crystal, space group, case, functional, remark, ∫(ρ↑ − ρ↓) dV over the atom's Voronoi cell [electrons]
diamond cubic Si, Fd-3m, "As on Si's site next to interstitial F, charge +1, spin 1/2, about Cs symmetry, nucleus: Si with 4 Si at 2.34 to 2.35 Å, 5.59 Å from the atom with the most spin", r2SCAN on HSE06 geometries, this charge is never the stable one; probably depends on the cell's size, 0.013